Simulation summary

r²SCAN predicts that InPtRu2Sc4 (space group No. 166) has a dip position in the reflection spectrum of 460 nm and a reflectivity at the bottom of the spectral dip of 39 %.
r²SCAN+rVV10 gives CsNaPtBr6 (space group P312) a hole eff. mass (ab plane) of 6.8 m_e and an effective hole mass along the crystallographic c axis of 9.2 m_e.
r²SCAN+U+rVV10 predicts that CuSbF5 (space group C2/c) has a maximum integrated spin magnetization within an atomic sphere of 0.80 Bohr magnetons, an average spin splitting in the highest 1 eV of occupied states of 0.045 eV, a mean spin-splitting energy over the first 1 eV of the unoccupied bands of 0.020 eV and an energy of the most stable non-altermagnetic spin configuration with respect to the most stable altermagnetic one of -0.1 meV per magnetic atom.
HSE06 predicts that F12HI2K (space group No. 140) has a calculated VBM–CBM gap of 6.44 eV.
r²SCAN+rVV10 predicts that AsIn2Sr (space group No. 38) has a g(EF) of 0.32 per eV per atom.
r²SCAN gives Ba2GaPt6Sb (space group No. 12) a Vzz(Ba) of 3.24 ×10²¹ V/m², a quadrupole asymmetry parameter for barium of 0.40, a magnitude of e²qQ/h at the Ba site of 18.5 MHz, a highest Ba NQR frequency of 9.48 MHz, a Vzz(Ga) of -10.7 ×10²¹ V/m² and a quadrupole asymmetry parameter for gallium of 0.06.
r²SCAN gives Ag2AlCa3 (space group No. 123) an E_form of -0.25 eV atom⁻¹.
r²SCAN+U predicts that BaCoF5 (space group No. 19) has a Co–F nearest-neighbor distance of 1.84 Å and a Ba–F nearest-neighbor distance of 2.64 Å.